Calculated properties

Formula	Symmetry	System	Method	Remark	Maximum S²σ/τ at 300 K [×10¹⁰ W/(m K² s)]	Maximum S²σ/τ at 600 K [×10¹⁰ W/(m K² s)]	Maximum S²σ/τ at 900 K [×10¹⁰ W/(m K² s)]
rhombohedral ScNbNi<sub>2</sub>Sn<sub>2</sub>	R3m	holes in the valence band	HSE06 + spin-orbit coupling	-	12	31	51
scheelite-type samarium vanadate	-	holes in the valence band	r²SCAN + spin-orbit coupling	-	23	38	42
β-mercuric chromate	-	holes in the valence band	r²SCAN + spin-orbit coupling	-	14	33	44
orthorhombic BaAu<sub>2</sub>SnS<sub>4</sub>	C222<sub>1</sub>	n-type carriers	r²SCAN + spin-orbit coupling	The undoped crystal's own electrons and holes change the coefficient by 10 μV/K or more up to 10¹⁸ per cm³ at 900 K, and the second set's often at heavier doping and lower temperature too. Those values hang on the gap, and on giving electrons and holes the same relaxation time. r2SCAN usually makes a gap too narrow. HSE06 gives these bands a gap of 1.40 eV	2.5	6.6	11
orthorhombic AgZrF<sub>5</sub>	Immm	holes in the valence band	r²SCAN + spin-orbit coupling	-	23	26	22
cubic Sr<sub>2</sub>RuH<sub>6</sub>	Fm-3m	holes in the valence band	HSE06 + spin-orbit coupling	The holes are so heavy that they may hop rather than move in bands, which the calculation assumes	2.5	3.0	4.5
Cd4Te3Se	R3m	electrons	HSE06 + spin-orbit coupling	-	1.3	3.4	6.2
NaCl-type lanthanum bismuthide	-	n-type carriers	HSE06 + spin-orbit coupling	-	1.6	6.5	14